Simulation summary

When hexagonal AgNb<sub>2</sub>B<sub>6</sub> [P6/mmm] is calculated with PBEsol, the elastic constant C33 is 401.4 GPa, the elastic constant C44 is 111.6 GPa, the Poisson's ratio (Hill average) is 0.267, the longitudinal speed of sound in a polycrystal is 7.975 km/s, the transverse speed of sound in a polycrystal is 4.499 km/s and the elastic Debye temperature is 706.0 K. We ran r2SCAN on tetragonal MgGa<sub>2</sub>SiN<sub>4</sub> [I-42m] and found that its elastic constant C33 is 249.6 GPa, its elastic constant C44 is 170.4 GPa, its Poisson's ratio (Hill average) is 0.259, its longitudinal speed of sound in a polycrystal is 8.564 km/s, its transverse speed of sound in a polycrystal is 4.881 km/s and its elastic Debye temperature is 727.0 K. We ran PBEsol on hexagonal ordered YNiGe<sub>0.5</sub>Si<sub>0.5</sub> [P-6m2] and found that its elastic constant C33 is 94.37 GPa, its elastic constant C44 is 65.96 GPa, its Poisson's ratio (Hill average) is 0.303, its longitudinal speed of sound in a polycrystal is 5.227 km/s, its transverse speed of sound in a polycrystal is 2.781 km/s and its elastic Debye temperature is 356.5 K. When KCO3 [R-3c] is calculated with PBEsol, the elastic constant C33 is 17.00 GPa, the elastic constant C44 is 7.81 GPa, the Poisson's ratio (Hill average) is 0.357, the longitudinal speed of sound in a polycrystal is 3.650 km/s, the transverse speed of sound in a polycrystal is 1.719 km/s and the elastic Debye temperature is 221.8 K.